Relaxed structures from a DFT study of Ga on Hf's site near the interface of amorphous HfO2 on amorphous InGaZnO4

They can include metastable forms and reference structures, such as a clean host or a free molecule. Learned potentials proposed many of the starting structures, and made any amorphous part.

A periodic cell (Ga41Hf79In40O320Zn40, charge +1), relaxed in HSE06:
520
Lattice="11 11 0 -11 11 0 0 0 26.3517" pbc="T T T"
O -3.19 12.041 0.049
O 7.877 12.031 0.041
O -4.943 8.385 0.129
O 6.058 8.431 0.124
In -9.269 9.337 0.195
In 1.705 9.326 0.232
O 4.373 16.711 0.422
O 4.383 5.784 0.455
O -5.819 11.039 0.507
O 5.153 11.106 0.474
O -7.554 8.296 0.618
Ga 0.942 4.302 0.682
O 3.432 8.313 0.663
Ga 0.873 15.335 0.726
In -1.517 2.175 0.884
O -0.567 5.587 0.877
In -1.56 13.179 0.855
O -0.613 16.616 0.893
Zn -5.781 13.012 0.962
Zn 5.233 13.034 1.018
O 0.205 7.969 1.103
O 0.209 18.988 1.107
O -3.328 9.775 1.518
O 7.682 9.779 1.513
Zn -4.006 7.482 1.607
O -3.791 5.408 1.706
Zn 7.005 7.584 1.653
O -3.798 16.483 1.715
In 4.814 9.592 1.819
O -10.214 10.307 1.822
O 0.731 10.299 1.845
O 1.89 5.377 1.922
In -6.165 9.532 1.854
In -1.294 9.531 1.854
In -9.069 12.03 1.905
In 1.869 12.043 1.929
In -1.264 20.573 1.857
O 0.871 2.865 1.996
O 0.836 13.886 2.026
O 1.854 16.395 1.958
Zn -3.737 11.584 2.073
Zn 7.277 11.585 2.066
Ga -1.968 5.493 2.215
In 3.646 6.634 2.241
O -7.317 13.141 2.204
O 3.654 13.14 2.209
In 3.646 17.586 2.188
O -2.192 7.436 2.304
O -4.383 13.435 2.32
O 6.656 13.429 2.34
Ga -1.985 16.543 2.265
O -2.182 18.483 2.338
Ga 0.658 6.736 2.419
Ga 0.666 17.786 2.453
O -1.729 3.643 2.619
O 9.276 11.863 2.635
O -1.755 14.695 2.635
O -1.769 11.927 2.656
O -5.64 7.723 2.783
O 5.359 7.792 2.797
O -7.78 10.439 2.843
O 3.182 10.441 2.836
Zn 2.959 3.771 2.888
Zn 2.926 14.765 2.901
Zn -4.817 15.222 2.851
Zn 6.198 15.208 2.934
O 1.966 7.816 3.104
O 2.009 18.838 3.095
O 4.509 4.9 3.444
O -5.131 10.841 3.4
O 5.854 10.861 3.388
O 4.493 15.879 3.457
O -0.518 5.906 3.611
Ga -9.369 9.617 3.573
Ga 1.599 9.605 3.568
O -0.51 16.948 3.639
Zn -6.745 11.929 3.72
Zn 4.22 11.924 3.719
In 0.133 3.836 3.781
Zn -2.85 13.469 3.817
Zn 8.168 13.454 3.844
In 0.104 14.861 3.802
O -0.692 9.302 3.915
O -0.641 20.309 3.913
O -9.765 11.61 4.093
O 1.209 11.61 4.095
O -3.329 5.992 4.543
In -1.873 7.593 4.508
O -3.309 17.013 4.548
In -1.854 18.625 4.529
O 2.014 4.035 4.577
In -0.816 11.386 4.588
In 10.209 11.381 4.592
O 1.991 15.028 4.596
In -5.201 7.186 4.757
In 5.817 7.208 4.755
Ga 6.846 10.395 4.837
O 3.699 6.853 4.922
Ga -4.148 10.375 4.856
O 3.691 17.846 4.949
O -3.706 8.643 4.967
O 7.31 8.671 4.967
O -4.21 14.275 5.029
O 6.779 14.284 5.017
O -0.776 2.641 5.184
O -2.819 11.661 5.245
O 8.185 11.682 5.223
O -0.789 13.646 5.197
O -8.934 9.431 5.43
O 2.049 9.426 5.419
O -7.247 12.696 5.405
O 3.741 12.69 5.409
In 3.651 4.856 5.535
In 3.631 15.85 5.542
Ga -3.737 4.817 5.897
Ga -3.73 15.819 5.883
Ga -7.989 8.026 6.131
Ga 3.007 8.025 6.111
In -8.971 11.61 6.088
In 2.009 11.611 6.086
Zn -5.554 13.159 6.067
Zn 5.435 13.16 6.063
O -5.359 5.615 6.307
O -5.02 11.082 6.329
O 5.986 11.089 6.322
O -5.352 16.628 6.292
O -1.074 7.49 6.451
O -0.044 10.742 6.49
O -1.074 18.507 6.474
O -0.036 21.743 6.494
O -6.24 8.477 6.72
O 4.76 8.479 6.703
Zn 0.388 8.79 6.755
Zn 0.398 19.795 6.773
Ga -0.354 3.043 6.938
Ga -0.363 14.046 6.946
Ga -3.259 11.97 7.093
Ga 7.744 11.976 7.083
O 0.078 4.755 7.423
O -2.667 4.891 7.399
O 1.831 7.422 7.365
O 0.068 15.76 7.433
O -2.675 15.894 7.401
O 1.83 18.429 7.386
Ga -6.122 10.147 7.474
Ga 4.875 10.148 7.461
O 1.007 1.914 7.599
O 3.312 4.516 7.554
Ga -1.23 6.083 7.577
O 0.998 12.914 7.6
O 3.296 15.511 7.56
Ga -1.241 17.088 7.585
Zn -5.453 6.964 7.733
Zn 5.542 6.966 7.727
O -7.866 10.702 7.705
O 3.129 10.699 7.689
O -4.523 13.24 7.709
O 6.481 13.25 7.695
O -1.8 2.166 7.759
O -1.804 13.165 7.772
Zn 1.755 5.605 8.073
O -2.548 10.586 8.077
O 8.452 10.594 8.07
Zn 1.744 16.606 8.082
In -0.611 11.375 8.431
In 10.392 11.379 8.431
O -3.829 7.29 8.705
O 7.172 7.297 8.693
O 0.587 9.521 8.826
O 0.592 20.53 8.838
In -3.199 3.458 8.924
In -3.201 14.454 8.928
O -5.256 10.41 9.042
O 5.739 10.415 9.031
Zn 2.031 2.254 9.164
Ga 2.365 9.992 9.245
Zn 2.027 13.255 9.159
Ga 4.2 15.535 9.25
Ga 4.204 4.532 9.253
O 4.504 6.435 9.26
O -0.763 6.657 9.325
In -3.454 9.199 9.275
In 7.548 9.204 9.267
Ga -8.628 9.994 9.261
O 4.497 17.436 9.26
O -0.768 17.662 9.332
Zn 5.497 12.393 9.448
Zn -5.5 12.383 9.458
O 3.93 13.687 9.549
O -7.066 13.684 9.551
O -7.378 8.905 10.033
O 3.623 8.9 10
O -4.896 15.485 10
O 6.1 15.484 9.996
O 2.393 5.394 10.103
Ga -0.113 8.316 10.055
O 2.387 16.391 10.105
Ga -0.113 19.32 10.061
O -8.851 11.466 10.283
O 2.145 11.463 10.27
O -3.829 12.962 10.295
O 7.171 12.96 10.282
O -0.915 11.894 10.393
O 10.087 11.904 10.391
In 6.318 6.604 10.543
Ga 3.146 7.134 10.538
Ga 3.142 18.13 10.541
O -2.003 3.959 10.609
In -4.689 6.602 10.554
O -1.733 9.005 10.595
O -2.011 14.962 10.623
O -1.734 20.018 10.595
Ga -1.391 5.685 10.781
Ga -1.393 16.688 10.787
O 1.354 2.748 10.949
O 1.35 13.747 10.945
O 1.378 7.895 11.063
O -4.524 8.778 11.097
O 6.47 8.784 11.083
Ga -6.097 9.831 11.133
Ga 4.897 9.843 11.095
O 1.374 18.891 11.07
O -5.977 11.659 11.306
O 5.023 11.669 11.294
In -2.672 11.689 11.383
In 8.325 11.686 11.37
Ga 1.696 4.407 11.625
O -2.841 6.426 11.613
Zn -10.361 11.616 11.552
Zn 0.64 11.608 11.551
In -7.623 12.842 11.576
In 3.373 12.846 11.569
Ga 1.688 15.404 11.623
O -2.841 17.438 11.614
Zn -4.22 14.373 11.697
Zn 6.773 14.368 11.691
O -0.014 5.202 11.9
O -6.473 6.732 11.864
O 4.538 6.736 11.867
O -0.014 16.211 11.905
O 3.479 3.917 12.15
O 3.463 14.917 12.165
In -1.141 3.248 12.473
In -2.429 8.446 12.529
In -1.147 14.254 12.486
In -2.428 19.455 12.533
O 0.285 9.957 12.572
O 0.302 20.962 12.577
O -6.754 9.421 12.826
O 4.216 9.418 12.774
Ga 4.45 5.227 12.882
Ga 1.035 8.325 12.946
O -3.078 13.179 12.909
O 7.931 13.181 12.892
Ga 4.445 16.229 12.885
O -2.9 10.513 13.022
O 8.101 10.518 13.012
Ga 1.041 19.329 12.955
O 6.167 15.534 13.148
O -0.223 1.573 13.194
O -0.242 12.567 13.188
O -4.825 15.537 13.157
O -0.625 7.482 13.342
O -8.348 12.035 13.342
O 2.624 12.025 13.315
O -0.624 18.492 13.35
O 1.998 6.706 13.441
Zn -5.462 8.288 13.549
Zn 5.513 8.268 13.476
O 1.997 17.717 13.46
O 1.161 3.924 13.594
O 1.137 14.919 13.597
Zn -3.252 5.799 13.708
Zn -3.254 16.819 13.717
O -3.765 7.639 13.839
O 7.22 7.654 13.83
Zn -0.752 10.729 13.944
O -1.617 4.612 13.99
Zn 10.274 10.732 13.953
O -1.629 15.625 13.994
Hf 0.216 5.734 14.122
Zn 3.25 10.325 14.132
Hf 0.219 16.738 14.124
Zn -7.743 10.337 14.17
Hf 1.424 2.133 14.467
Hf 1.409 13.119 14.459
Hf -3.582 11.985 14.644
Hf 7.427 11.983 14.627
O 4.244 5.52 14.709
O 1.828 8.858 14.739
O 4.254 16.54 14.712
O 1.844 19.868 14.763
O -5.348 13.269 15.091
O 5.654 13.271 15.071
Hf 2.976 7.148 15.255
O 4.705 8.215 15.309
Hf 2.982 18.154 15.276
O -6.286 8.225 15.373
O -2.044 10.903 15.403
O 8.967 10.901 15.392
Hf 5.66 15.249 15.392
Hf -5.335 15.252 15.385
O -10.334 11.323 15.528
O 0.649 11.319 15.524
O -3.662 5.196 15.665
O 6.085 10.84 15.703
O -2.571 13.369 15.736
O 8.437 13.365 15.726
O -3.668 16.224 15.685
O 1.635 5.683 15.817
O -4.915 10.851 15.757
O 2.862 13.618 15.834
O 1.642 16.679 15.826
O 0.098 2.797 15.941
O -0.806 6.017 15.909
O -8.131 13.619 15.867
O 0.088 13.792 15.938
O -0.802 17.021 15.911
O 3.342 10.737 16.041
O -7.655 10.754 16.092
Hf -1.824 4.281 16.192
Hf -1.822 15.283 16.192
Hf -6.486 12.283 16.543
Hf 4.51 12.264 16.502
Hf -0.997 1.168 16.581
Hf -1.004 12.159 16.595
Hf -9.694 9.745 16.726
Hf 1.292 9.73 16.699
Hf 5.831 9.047 16.753
Hf -5.166 9.064 16.82
O -3.508 8.045 16.944
O 7.511 8.063 16.935
O 2.395 7.866 17.128
O -0.206 8.261 17.136
O -0.192 19.266 17.136
O 2.399 18.861 17.156
O -5.619 15.287 17.323
O 5.381 15.296 17.331
Hf 0.59 6.409 17.438
Hf 0.586 17.407 17.441
Hf 1.752 3.342 17.493
Hf 1.747 14.35 17.465
O -0.126 4.341 17.654
O -0.138 15.335 17.654
O -0.559 10.598 17.836
O 10.474 10.608 17.826
O 5.085 7.423 17.889
O -2.701 4.633 17.963
O -5.92 7.435 17.958
O 5.834 12.468 18.018
O -2.701 15.618 17.959
Hf -1.974 8.754 18.139
O -5.169 12.482 18.084
Hf -4.244 17.135 18.121
Hf -1.953 19.77 18.135
Hf -4.268 6.109 18.166
O 3.458 13.283 18.244
O -1.658 1.991 18.314
O 2.241 10.263 18.335
O -1.693 12.957 18.331
O -7.527 13.294 18.29
O -8.753 10.23 18.391
O 2.087 5.154 18.545
O 5.094 9.93 18.496
O 2.087 16.143 18.546
O -5.923 9.939 18.578
O -3.083 10.383 18.581
O 7.965 10.416 18.566
O 1.018 12.975 18.637
O 1.034 1.95 18.65
Hf -7.49 8.506 19.012
Hf 3.527 8.524 18.976
Hf 5.207 14.194 19.126
Hf -5.778 14.269 19.134
O -2.889 7.181 19.206
O -2.869 18.192 19.188
Hf -1.186 3.801 19.308
O -0.425 6.126 19.328
Hf -1.192 14.751 19.302
O -0.413 17.133 19.318
Hf 9.664 11.427 19.648
O -5.175 5.265 19.703
O 1.66 7.773 19.677
Hf 6.305 11.252 19.732
Hf -1.39 11.386 19.668
Hf -8.449 11.837 19.704
Hf 2.54 11.846 19.66
O -5.159 16.335 19.673
O 1.672 18.765 19.729
Hf -4.749 11.277 19.778
O -1.038 8.953 19.973
O -1.013 19.948 19.968
O 6.825 13.46 20.141
O -4.195 13.549 20.192
O 4.538 12.248 20.348
Hf 1.372 5.772 20.368
Hf 1.364 16.743 20.371
O -6.466 12.293 20.452
O -2.372 15.769 20.53
O -2.383 4.776 20.555
O 4.263 7.642 20.633
O 2.964 9.933 20.6
O -10.492 11.172 20.626
O 0.478 11.173 20.611
O 0.417 4.036 20.719
O -6.748 7.552 20.672
O -7.987 9.929 20.685
O -6.89 14.94 20.731
O 0.405 15.001 20.708
O -1.335 2.221 20.783
O -1.352 13.18 20.794
O 4.157 14.78 20.776
Hf -1.754 6.694 20.919
O -2.978 11.132 20.941
O 8.107 11.161 20.927
Hf -1.748 17.671 20.893
Hf 0.789 9.12 21.021
Hf 0.774 20.115 21.062
O 5.981 9.922 21.431
O -8.741 13.024 21.352
O 2.256 12.976 21.373
Hf 4.67 5.816 21.56
O -5.151 9.979 21.593
Hf 4.682 16.622 21.588
Hf -3.458 3.474 21.716
O 0.161 7.043 21.742
Hf -3.463 14.565 21.767
O 0.145 17.988 21.751
Hf 0.373 2.24 21.871
O -3.14 7.813 21.855
Hf 0.364 13.197 21.862
O -3.088 18.808 21.862
O 2.549 5.968 21.973
O 2.539 16.884 21.978
Hf -6.805 8.963 22.212
Hf 4.164 9.245 22.232
Hf -6.879 13.548 22.244
O -4.47 5.136 22.285
Hf 4.112 13.294 22.309
O -4.519 16.224 22.264
Hf -3.153 9.759 22.442
Hf 7.877 9.765 22.381
O 2.066 8.704 22.592
O -0.987 9.548 22.572
O 2.079 19.625 22.61
O -0.929 20.51 22.559
O 4.03 11.222 22.838
O -4.903 13.452 22.849
O -2.014 5.654 22.867
O 6.148 13.381 22.854
O -2.089 16.574 22.868
O -5.911 7.264 23.053
O 5.079 7.403 23.064
O 4.136 4.357 23.231
O 4.155 15.25 23.203
O -2.341 2.909 23.301
O -2.394 13.871 23.33
O 0.52 0.8 23.439
Hf 1.531 6.981 23.447
Hf 1.515 17.902 23.447
O 0.351 3.368 23.532
Hf -3.734 6.667 23.55
O -7.404 11.841 23.542
O 0.585 11.793 23.453
O 0.332 14.35 23.522
Hf -3.764 17.718 23.538
O -2.549 11.04 24.047
O 8.491 11.066 24.005
O -7.982 13.088 23.975
O -3.774 8.681 24.135
O 7.221 8.742 24.105
O 3.23 13.097 24.286
Hf -1.313 4.411 24.364
O -6.914 9.25 24.383
Hf -0.638 10.399 24.37
Hf -1.346 15.37 24.366
Hf -0.632 21.366 24.358
O 3.947 9.285 24.492
O 0.115 6.006 24.591
O -4.955 11.25 24.573
O 6.103 11.302 24.58
Hf -3.869 12.999 24.618
Hf 7.254 13.006 24.599
O 0.069 16.984 24.593
O 2.966 6.397 24.712
O 2.971 17.331 24.684
O -5.094 5.824 24.896
O 0.608 8.624 24.878
Hf 4.105 11.253 24.878
O -5.125 16.867 24.892
O 0.609 19.594 24.881
Hf 1.132 1.979 25.007
Hf 1.164 13.042 25.007
Ga -6.752 10.956 25.148
Hf 4.043 4.487 25.223
Hf 3.985 15.352 25.17
O -2.487 6.277 25.265
Hf -6.393 7.416 25.311
Hf 4.586 7.497 25.326
O -2.527 17.322 25.266
O -2.743 3.566 25.668
O -5.533 14.022 25.656
O 5.557 14.053 25.716
O -2.804 14.578 25.675
Hf -3.733 10.002 25.777
Hf 7.284 10.018 25.772
O -0.204 0.731 25.934
O 2.311 3.633 25.909
Hf -0.836 7.255 25.854
O -1.704 9.208 25.884
O -0.261 11.806 25.908
Hf -0.838 18.254 25.868
O -1.712 20.206 25.87
O -0.243 3.299 25.953
O -8.523 11.368 26.032
O -0.277 14.333 25.959
O 2.234 14.693 25.976
O 2.345 11.383 26.114
Zn -3.995 16.007 26.226
Zn -4.124 4.827 26.253
